Compound & Symmetry & System & Method & Remark & Result \\
\hline
alpha-quartz SiO$_2$ & P3$_2$21, trigonal & Si$_{i}$, total magnetic moment 0 μB for q = +2 and 1 μB for q = +1, metastable configuration at q = +1 & HISS + one-dimensional multiphonon theory with HSE06 coupling & one vibration describes it poorly; from an extrapolated curve; other routes probably dominate; depends on where the coupling is taken; such values missed their lab check badly, and real capture can be far faster & electron capture cross section by direct multiphonon emission at 300 K for the defect in charge state +2 8e-17 cm² \\
electron-induced heterolytic cleavage MoO$_2$FCl → MoOFCl⁺ + O⁻ in the gas phase & - & - & B2GP-PLYP-D3(BJ)//ωB97X-D3(BJ) & not checked against measurements & reaction threshold energy from thermochemistry at 0 K 14.34 eV \\
clean silver (111) surface & - & ordered monolayer of the thiol C18H38S (R-SH → RS* + ½ H2, R = octadecyl), areal density 4.63 nm⁻², 1-molecule supercell & optB88-vdW on rev-vdW-DF2 geometries & this kind of calculation missed its lab check; without the metal adatoms that real thiolates bind; such changes were mostly too negative; noisy by about 0.05 eV & work function shift ΔΦ on coating -0.54 eV \\
isolated slab of 3 cation layers cleaved from bulk Fm-3m fluorite CeO$_2$ parallel to (111) & - & bare surfaces & r²SCAN+rVV10 & not checked against measurements & out-of-plane distance between metal-ion layers 1 and 2, numbered from each free surface and averaged over the two 3.113 Å \\
Mo(110) with adsorbed MoF$_6$ and no other surface species or termination layer & - & coverage 0.89 per nm², reacted: split into MoF4 (on Mo) and 2 × F (on Mo), 2 Mo-F bonds opened & rev-vdW-DF2 & the same calculation in r2SCAN+rVV10 missed its lab check; other products may be lower & reactive adsorption energy relative to the gas-phase molecule (negative = exothermic) -5.21 eV \\
Co(0001) with 1.2 Br/nm² on the terrace & - & etch step *CoBr + *Br → CoBr2(g) (the Co is an adatom, and takes Br from the terrace), A = 0.84 nm² per surface cell & r²SCAN+rVV10 & the saddle may be that of another motion & interatomic Co-Br distance in the activated complex (bond made by the reaction) 3.52 Å; Co-Br interatomic distance at the saddle point, shorter of two bonds the reaction breaks 2.47 Å; Co-Br distance at the transition state, a bond that the reaction breaks, longer of two 2.51 Å; lower bound on the imaginary-mode wavenumber of the transition state 38 1/cm \\
unsupported (100) nanosheet of 12 cation layers taken from cubic rock-salt GaN (Fm-3m) & - & bare surfaces & one-shot HSE06 on r²SCAN+rVV10 orbitals and geometries & not checked against measurements; the k-mesh can miss a band edge & average bulk-based EA of the two surfaces 3.55 eV \\
low-density non-crystalline InGaZnO$_4$ (mass density 5.53 g/cm³) & - & Zn atom (neighbours O at 1.93, 1.94, 1.94 and 2.05 Å; nearest metal Zn at 3.06 Å), undefected host, quenched structure no. 5 & r²SCAN ΔSCF & not checked against measurements; a learned potential made the glass & XPS chemical shift ΔE$_b$ of the Zn 2p level relative to its mean in the defect-free film -0.25 eV \\
amorphous multicomponent oxide with In, Ga and Zn cations in a mole ratio of 2:1:2 & - & In atom (bonded to 6 O at 2.08 to 2.24 Å), undefected host, quenched structure no. 3 & r²SCAN with semicore states & such values missed their lab check, which had only other elements; a learned potential made the glass & QCC C_Q for In-115 -154 MHz \\
indium-doped HfO$_2$, antipolar orthorhombic phase (Pbca), 6.25% of cation sites doped, 1.56% of oxygen sites vacant as compensation & - & zero stress, one Hf$_{30}$In$_2$O$_{63}$ special quasirandom structure (SQS) & HSE06 on r²SCAN+rVV10 geometries & not checked against measurements & HOMO offset relative to the polar orthorhombic Pca2_1 phase, with levels aligned at the anions -0.11 eV; conduction band minimum relative to that of the polar Pca21 phase (aligned at the anions) 0.08 eV \\
elementary step O$_2$* → 2O* on Rh(111) in the presence of 2.0 CH$_2$CHCH$_2$* per nm² & - & lateral cell area: 1.01 nm² & r²SCAN+rVV10//rev-vdW-DF2 & the same calculation in rev-vdW-DF2 missed its lab check on clean surfaces' barriers; the slab's lower magnetic state isn't used; the clean surface's value is doubtful & transition-state destabilization relative to the clean surface, both energies referenced to the gas (positive = less stable) -0.19 eV \\
bixbyite In$_2$O$_3$ & Ia$\bar{3}$, cubic & F$_{i}$-F$_{i}$ complex, charge -1, spin 1/2, about C1 symmetry, nucleus: O with 3 In at 2.13 to 2.26 Å and 1 F at 2.31 Å, with the most spin & r²SCAN on HSE06 geometries & - & ¹⁷O quadrupole coupling constant -12.3 MHz; ∫(ρ↑ − ρ↓) dV over the atom's Voronoi cell 0.811 electrons \\